First-principles data

When orthorhombic TaNi5PoSe (Cmcm) is calculated with r2SCAN+rVV10, the mass density is 9.83 g/cm3, the E_coh per atom is 5.01 eV/atom and the density of states at the Fermi level is 0.453 per eV per atom. We ran DFT-r2SCAN on orthorhombic Ca2Al2O5 (Ima2) and found that its hydrogenic donor ionization energy E_D is 75.67 meV, its a_B* of a hydrogen-like donor is 8.4 Å and its total (electronic + ionic) dielectric constant ε_0 for screening of a point charge is 11.4. When the (01-11) surface of Y5Cu4Sb3 (P-3m1) is calculated with DFT-r2SCAN (remark: perhaps lowered by a distortion), the surface energy per unit area is 1.10 J/m². We ran DFT-r2SCAN on triclinic H8Si9C4O15F6 (P1) and found that its mass density is 1.99 g/cm3, its formation energy with respect to competing phases is 21 meV per atom and its E_coh per atom is 5.58 eV/atom. When Cu2MgGeTe4 (I-42m) is calculated with r2SCAN+rVV10, the volume is 28.0 A^3/atom. When the (100) surface of V5W3Re10Al2 (I4/mmm) is calculated with DFT-r2SCAN, the work function Φ is 4.94 eV. When trigonal ThTi2O6 (P-31m) is calculated with DFT-HSE06, the computed smallest direct gap is 5.00 eV, the computed SOC-corrected band gap is 4.83 eV, the mass density is 6.28 g/cm3 and the formation energy with respect to competing phases is 17 meV per atom. Measurements on ThTi2O6 (β, brannerite, C2/m) find a density of 6.08 g/cm³ (single crystal, from lattice constants, X-ray). We ran DFT-r2SCAN on ZrAs2O7 (P-1) and found that its computed band gap is 4.83 eV. When the (21-31) facet of rhombohedral Mg2Ni3Cu (R-3m) (spin-paired calculation) is calculated with DFT-r2SCAN, the work function Φ is 3.90 eV. We ran r2SCAN+rVV10 on AcSBr (Pbca) and found that its net spin moment is 0.00 μ_B/atom. When Be2GeSiN4 (I-4) is calculated with DFT-r2SCAN, the volume is 8.8 A^3/atom. When tetragonal BiCu2BS4 (I-4) is calculated with DFT-HSE06, the computed smallest direct gap is 1.91 eV, the computed SOC-corrected band gap is 1.02 eV, the mass density is 5.16 g/cm3 and the formation energy with respect to competing phases is 119 meV per atom.